Bi2S3 (P2_1/c, no. 14) was studied in r2SCAN+D3(BJ), where its formation energy equals -0.40 eV/atom. Experimentally, Bi2S3 (bismuthinite, Pnma) has a formation enthalpy of -143.1 kJ/mol. Within AM05, CoNi2Sn8 (P-1) (remark: doubtful: it includes the strain energy of another functional's geometry) is found to have a formation energy of -0.10 eV/atom. Al2BeP2 (P6_3/mmc, no. 194) was studied in HSE06, where its formation energy equals -0.12 eV/atom. Within vdW-DF3-opt2, N8Si5Zr (I-4, no. 82) is found to have a formation energy of -1.12 eV/atom. Within HSE06, AgOsSc2 (P4/mmm, no. 123) (remark: doubtful: it includes the strain energy of another functional's geometry) is found to have a formation energy of -0.52 eV/atom. Within PBEsol, Ni3Si (Fm-3m, no. 225) is found to have a formation energy of -0.42 eV/atom. As measured, Ni3Si (Pm-3m) has a formation enthalpy of -149.1 kJ/mol (298 K). Within SOGGA, CaZnAsI (R-3m) (remark: doubtful: it includes the strain energy of another functional's geometry) is found to have a formation energy of -1.04 eV/atom. Within r2SCAN, O8SnSr4W (P4/mmm, no. 123) is found to have a formation energy of -2.68 eV/atom. Within PET-OMat-S (machine-learned potential), GdInNiPd3 (R3m, no. 160) is found to have a formation energy of -0.60 eV/atom. AuSe4W2 (Fd-3m, no. 227) was studied in r2SCAN, where its formation energy equals 0.07 eV/atom. Within r2SCAN, Cr2Ni3 (I4/mmm, no. 139) is found to have a formation energy of 0.18 eV/atom. Within HSE06, Br2CuFeI2 (C2, no. 5) is found to have a formation energy of -0.66 eV/atom. C4H3FeO4P (Cc, no. 9) was studied in r2SCAN+D3(BJ), where its formation energy equals -0.56 eV/atom. Pb2Sn2STe3 (Pmmm) was studied in PET-OMAD-S (machine-learned potential), where its formation energy equals -0.33 eV/atom. MgPbSn2Se4 (P2/m) was studied in HSE06, where its formation energy equals -0.65 eV/atom. La4SiGe3 (Cm) was studied in HSE06, where its formation energy equals -0.92 eV/atom. O6Pb2ScTa (P2_1/c, no. 14) was studied in HSE06, where its formation energy equals -2.41 eV/atom. La4PtS2Se (Imma, no. 74) (ordering with Imma symmetry, 62% of pairs unlike) was studied in PBEsol, where its formation energy equals -1.84 eV/atom. Within PET-MAD-S 1.6 (machine-learned potential), Ag2CdCu2InSc2 (P-4m2, no. 115) is found to have a formation energy of -0.26 eV/atom. Within PET-MAD-S 1.6+D3(BJ) (machine-learned potential), TeAsI (P3m1) is found to have a formation energy of -0.26 eV/atom. Within r2SCAN, Fe2Ge2Mg2N (C2/m, no. 12) (remark: doubtful: it includes the strain energy of another functional's geometry) is found to have a formation energy of -0.05 eV/atom. Within r2SCAN, Co5CuNi (I4mm, no. 107) (remark: doubtful: it includes the strain energy of another functional's geometry) is found to have a formation energy of 0.04 eV/atom. Within r2SCAN, C2Ta3 (Cmcm, no. 63) (remark: doubtful: it includes the strain energy of another functional's geometry) is found to have a formation energy of -0.53 eV/atom. LaAuSeSO8 (P3m1) was studied in LDA (remark: doubtful: it includes the strain energy of another functional's geometry), where its formation energy equals -1.62 eV/atom.